Substitutional Si on the Sb site in a sheet of SbSe2 (1 in every 12 substituted) was studied in r2SCAN, where its cell length a equals 3.841 Å, its geometric thickness (center to center of the outermost atoms) equals 3.311 Å, its average distance from the impurity site to the 6 nearest atoms equals 2.473 Å and its relative change in area per atom equals -1.032 %. Within r2SCAN, Ga6P2AsSb3 (P1) is found to have a cell length a of 4.104 Å, a length of lattice vector b of 6.776 Å and a lattice constant c of 10.85 Å. TaSn3S8 (C2/m) was studied in r²SCAN+D3(BJ), where its cell length a equals 13.37 Å, its length of lattice vector b equals 3.578 Å and its lattice constant c equals 12.85 Å. S substituting for N (site 2 of 6) in In2AlN3 (P3m1) (1 in 18) was studied in r2SCAN, where its cell length a equals 3.419 Å, its lattice constant c equals 17.00 Å, its average distance from the impurity site to the 4 nearest atoms equals 2.485 Å and its relative variation of the volume per atom equals 3.556 %. LaCuGa (P-62m) was studied in r2SCAN, where its cell length a equals 7.185 Å, its lattice constant c equals 4.188 Å, its ρ equals 7.241 g/cc, its nearest-neighbor distance averaged over all atoms equals 2.815 Å and its shortest interatomic distance equals 2.659 Å. Substitutional Zn on the Tl site in Tl2MnSnTe4 (I-42m) (1 in every 8 substituted) was studied in r2SCAN (remark: not the ground state), where its cell length a equals 8.609 Å, its lattice constant c equals 7.094 Å, its average distance from the impurity site to the 10 nearest atoms equals 3.548 Å and its relative variation of the volume per atom equals -1.634 %. Substitutional Ca on the K site in K2HfTaO6 (Fm-3m) (1 in every 8 substituted) was studied in r2SCAN, where its cell length a equals 8.122 Å, its average distance from the impurity site to the 12 nearest atoms equals 2.782 Å and its relative variation of the volume per atom equals -0.703 %. Substitutional Li on the Sb site in famatinite Cu3SbS4 (1 in every 4 substituted) was studied in r2SCAN, where its cell length a equals 5.326 Å, its lattice constant c equals 10.73 Å, its average distance from the impurity site to the 4 nearest atoms equals 2.383 Å and its relative variation of the volume per atom equals -1.775 %. Within r2SCAN, substitutional K on the Ba site in Ba2V2O7 (C2/m) (1 in every 6 substituted) is found to have a cell length a of 8.035 Å, a length of lattice vector b of 10.03 Å, a lattice constant c of 5.054 Å, an average distance from the impurity site to the 6 nearest atoms of 2.717 Å and a relative variation of the volume per atom of -0.458 %. RuPtNi3Al3 (Amm2) was studied in r2SCAN, where its cell length a equals 2.987 Å, its length of lattice vector b equals 8.064 Å, its lattice constant c equals 8.288 Å, its ρ equals 9.202 g/cc, its nearest-neighbor distance averaged over all atoms equals 2.475 Å and its mean interatomic distance between ruthenium and its 14 nearest neighbouring atoms equals 2.734 Å. Ti3Ni3Ge2Si (P-62m) was studied in r2SCAN, where its cell length a equals 6.175 Å and its lattice constant c equals 3.657 Å. Within r2SCAN, Ge substituting for Sn in L12 Pt3Sn (Pm-3m) (1 in 8) is found to have a cell length a of 4.014 Å, an average distance from the impurity site to the 12 nearest atoms of 2.810 Å and a relative variation of the volume per atom of -0.809 %.